1. Au3CuSn2Sb2 [P2], 2 + 2 superlattice: r2SCAN+rVV10 (remark: doubtful: it includes the strain energy of another functional's geometry) E_f -0.05 eV per atom